TM gives a neutral Nb-on-Fe antisite in Nb5Fe4Si4 [I4/m] (26-atom cell, from the pure elements) (remark: doubtful: it includes the strain energy of another functional's geometry) a formation energy of 0.96 eV.
rVV10 gives a neutral Sb-on-Bi antisite (site 3 of 3) in ScBi3Sb2Te9 [P3m1] (45-atom cell, from the pure elements) a formation energy of 0.24 eV.
DFT (PBEsol) predicts that a neutral Cd-on-Zn antisite in Cd5ZnSe2Te4 [P3m1] (48-atom cell, from the pure elements) has a formation energy of -0.02 eV.
LAK gives neutral antisite iron on the magnesium sublattice (Fe_Mg) in FeRuMgP₂ [I4̄m2] (vs. pure elements, 25 atoms/cell) (remark: doubtful: it includes the strain energy of another functional's geometry) a formation energy of 1.05 eV.
MS-B86bl predicts that the neutral gold vacancy (V_Au) (next to 10 Au and 2 Ca) in Au₇Ca [Fm3̄m] (Au-rich limit, 32-atom supercell) (remark: doubtful: it includes the strain energy of another functional's geometry) has a formation energy of 0.37 eV.
DFT (PBEsol) gives a neutral Ta vacancy in Ta2Nb2Mn [I4/mmm] (25-atom cell, from the pure elements) a formation energy of 4.09 eV.
r2SCAN meta-GGA predicts that neutral antisite calcium on the palladium sublattice (Ca_Pd) in PdRhCa₂N [P4/mmm] (vs. pure elements, 40 atoms/cell) has a formation energy of 0.78 eV.
DFT-LDA gives a neutral potassium interstitial (Kᵢ) in Tl₁₃Na₃K₈ [R3̄m] (vs. pure elements, 24 atoms/cell) (remark: doubtful: it includes the strain energy of another functional's geometry) a formation energy of 0.45 eV.
DFT (PBEsol) gives a neutral In-on-Zn antisite in ScInZnSe3 [Cmcm] (36-atom cell, from the pure elements) a formation energy of 1.47 eV.
HSE06 hybrid DFT gives neutral antisite arsenic on the selenium sublattice (As_Se) in Sn₄AsSeS₂ [P2/m] (vs. pure elements, 32 atoms/cell) (remark: doubtful: it includes the strain energy of another functional's geometry) a formation energy of 0.77 eV.
r2SCAN meta-GGA predicts that the neutral lanthanum vacancy (V_La) (next to 3 Ag and 10 Mg) in AgPtLa₂Mg₄ [Amm2] (vs. pure elements, 32 atoms/cell) has a formation energy of 2.02 eV.
r2SCAN meta-GGA gives a neutral Ru vacancy (next to 4 Al, 1 Nb and 3 Ti) in Ti2NbRu6Al3 [C2/m] (24-atom cell, from the pure elements) a formation energy of 2.59 eV.
r2SCAN meta-GGA gives the neutral nitrogen vacancy (V_N) (site 1 of 3) in Zr₇CN₆ [C2/m] (vs. pure elements, 42 atoms/cell) a formation energy of 3.51 eV.
DFT (PBEsol) predicts that a neutral N interstitial in Mg14AgIn [P4/mmm] (32-atom cell, from the pure elements) has a formation energy of -1.40 eV.
r2SCAN meta-GGA predicts that the neutral tantalum vacancy (V_Ta) in Mo₂WTaN₄ [P3̄m1] (vs. pure elements, 32 atoms/cell) has a formation energy of 0.67 eV.
DFT (PBEsol) predicts that the neutral titanium vacancy (V_Ti) (site 2 of 2) in AlZnIr₂Mn₂Ti₂ [P4̄m2] (vs. pure elements, 32 atoms/cell) has a formation energy of 3.08 eV.
DFT (PBEsol) gives the neutral gallium vacancy (V_Ga) (10-fold site) in Ga₆Fe₆Mn [Immm] (vs. pure elements, 26 atoms/cell) a formation energy of 1.50 eV.
PBEsol+D3(BJ) predicts that neutral antisite silver on the cesium sublattice (Ag_Cs) in AgLuCs₂Cl₆ [Fm3̄m] (vs. pure elements, 40 atoms/cell) (remark: doubtful: it includes the strain energy of another functional's geometry) has a formation energy of 4.85 eV.
GAM predicts that the neutral sulfur vacancy (V_S) (site 2 of 2) in PtLa₄SeS₂ [P2/m] (vs. pure elements, 32 atoms/cell) (remark: doubtful: it includes the strain energy of another functional's geometry) has a formation energy of 4.18 eV.
HSE06 hybrid DFT gives the neutral selenium vacancy (V_Se) (next to 1 Cd and 3 Mg) in Cd₅Mg₂Se₂Te₅ [Cm] (vs. pure elements, 42 atoms/cell) (remark: doubtful: it includes the strain energy of another functional's geometry) a formation energy of 3.78 eV.
PET-OMAD-S (machine-learned potential) gives neutral antisite phosphorus on the nitrogen sublattice (P_N) (site 1 of 3) in B₅N₃P₂ [R3m] (vs. pure elements, 40 atoms/cell) a formation energy of 1.96 eV.
DFT (PBEsol) predicts that the neutral carbon vacancy (V_C) in CaC₆ [P6₃/mmc] (Ca-rich limit, 42-atom supercell) has a formation energy of 3.85 eV.
HSE06 hybrid DFT gives a neutral P interstitial in PdPS [P213] (24-atom cell, from the pure elements) (remark: doubtful: it includes the strain energy of another functional's geometry) a formation energy of 2.26 eV.
DFT (PBEsol) gives the neutral iron vacancy (V_Fe) (next to 8 Fe) in NiCo₂Fe₅ [I4/mmm] (vs. pure elements, 32 atoms/cell) a formation energy of 1.74 eV.
DFT (PBEsol) predicts that the neutral gallium vacancy (V_Ga) (site 2 of 5) in Ga₇MgSr₂ [P4̄m2] (vs. pure elements, 30 atoms/cell) (remark: doubtful: it relaxed to a cell whose proportions differ from the given one's by over 8%) has a formation energy of 0.89 eV.
BEEF-vdW gives the neutral zinc vacancy (V_Zn) (site 1 of 3) in ordered Cd₀.₄Zn₀.₆S₀.₂Se₀.₈ [R3m] (vs. pure elements, 30 atoms/cell) (remark: doubtful: it includes the strain energy of another functional's geometry) a formation energy of 3.02 eV.
PET-OMat-S (machine-learned potential) gives neutral hydrogen at an interstitial site (Hᵢ) in InSc₂YN [P4/mmm] (vs. pure elements, 30 atoms/cell) a formation energy of 0.03 eV.
AM05 predicts that a neutral C interstitial in Hf3TaN4 [Pmm2] (32-atom cell, from the pure elements) (remark: doubtful: it includes the strain energy of another functional's geometry) has a formation energy of 3.96 eV.
DFT (PBEsol) gives the neutral gallium vacancy (V_Ga) in ordered In₀.₅Ga₀.₅BAs₂ [P1] (vs. pure elements, 32 atoms/cell) a formation energy of 1.83 eV.
r2SCAN meta-GGA predicts that the neutral silver vacancy (V_Ag) in CrAgRb₂Cl₆ [Fm3̄m] (vs. pure elements, 40 atoms/cell) has a formation energy of 1.43 eV.
SevenNet-0+D3(BJ) (machine-learned potential) gives a neutral As vacancy (site 1 of 2) in TaNb5As2P4 [P1] (48-atom cell, from the pure elements) a formation energy of 2.87 eV.
DFT (PBEsol) predicts that neutral antisite mercury on the sulfur sublattice (Hg_S) in HgCd₂STe₂ [I4̄m2] (vs. pure elements, 30 atoms/cell) has a formation energy of 2.66 eV.